## Si22.8Ba13.2Al4O50.4N9.6 glass
r2SCAN+rVV10 results
remark: a learned potential made the glass
optical relative permittivity ε_opt: 2.83
zero-frequency dielectric constant: 8.94

## HZO glass (Zr:Hf = 94:6)
r2SCAN+rVV10 results
remark: a learned potential made the glass
optical relative permittivity ε_opt: 4.77
zero-frequency dielectric constant: 24.3

## Si-Sr-O glass (cation ratio Si:Sr = 93:7)
r2SCAN+rVV10 results
remark: a learned potential made the glass; the cells have voids
optical relative permittivity ε_opt: 2.21
zero-frequency dielectric constant: 4.56

## hafnium tantalum oxide glass (Hf0.68Ta0.32O2.16)
r2SCAN+rVV10 results
remark: a learned potential made the glass
optical relative permittivity ε_opt: 4.47
zero-frequency dielectric constant: 20.4